{"formula": "CuAl2-type FeGe2", "case": "-1.6% uniaxial strain along [001]", "xc": "DFT-PBEsol", "lowest optical-branch frequency at the BZ center (negative for an imaginary mode) [1/cm]": 148.4}
{"formula": "Pd4SnBi", "sg": "F-43m", "xc": "DFT-HSE06", "remark": "without LO-TO splitting", "highest-frequency Γ mode without LO–TO splitting [1/cm]": 277}
{"formula": "In5AlP4As2", "sg": "P3m1", "case": "+2.4% biaxial strain in the (0001) plane", "xc": "DFT-HSE06", "theoretical E_g^dir [eV]": 1.144, "strain energy per atom [meV/atom]": 13.05, "mean in-plane stress σ_∥ (positive = tensile) [GPa]": 3.276}
{"formula": "ZrIr2Cu", "sg": "P4/mmm", "xc": "HSE12s", "remark": "without LO-TO splitting", "highest-frequency Γ mode without LO–TO splitting [1/cm]": 220}